Computed values

At the PET-MAD-S 1.6 (machine-learned potential) level, Sn2GeAl5 (space group P3m1) (remark: without LO-TO splitting) shows a top zone-centre optical mode of 348 1/cm.